Calculated properties

| Crystal | Space group | System | Functional | Electron work function [eV] |
|---|---|---|---|---|
| YCo4Sn2Ge4(001) | I-42m, No. 121 | 4.2 Å thin film | GGA-PBEsol | 4.86 |
| PuOs2Si2(100) | I4/mmm, No. 139 | 6.1 Å thin film | GGA-PBEsol | 4.39 |